Crystal; Space group; System; Theory; Result; measured
Mg2HfSn2Se8; C2/m; -; r2SCAN+rVV10; heat of formation -1.0 eV atom⁻¹; -
strontium vanadium oxide (Sr₃V₂O₈); R-3m; -; a fit to the RPA's screening (on r2SCAN's bands); range-separation parameter μ 1.41 Å⁻¹; -
Cs₃SiF₇; P4/mbm; face: (0 0 1); r2SCAN+rVV10; "mean specific surface energy of the Wulff polyhedron 0.34 J/m²; proportion of the equilibrium particle surface occupied by the dominant facet type 40 %; flatness of the Wulff polyhedron 1; crystal elongation from the Wulff construction 1.55; sphericity of the Wulff shape 0.91; formation energy ΔEf for a 5 nm crystallite -3.338 eV atom⁻¹"; -
yttrium indium aluminum oxide (YInAl₂O₆); Pmn2₁; -; r²SCAN; heat of formation -3.1 eV atom⁻¹; -
NaLiMg2Zn2Al2Te8; P-4; (001) surface; r²SCAN; surface energy per unit area 0.4 J/m²; -
Sr3SnNb8O24; C2; -; HSE06; calculated Eg^SOC 3.11 eV; -
vanadium oxide (V₂O₅); P4/n; -; r²SCAN; "crystal elongation from the Wulff construction 1; flatness of the Wulff polyhedron 2.85; proportion of the equilibrium particle surface occupied by the dominant facet type 37 %; mean specific surface energy of the Wulff polyhedron 0.25 J/m²; formation energy ΔEf for a 5 nm crystallite -2.447 eV atom⁻¹; sphericity of the Wulff shape 0.78"; -
GeS₂; I2₁2₁2₁; -; r2SCAN+rVV10; B0 33 GPa; GeS2 (amorphous): bulk modulus 13.5 GPa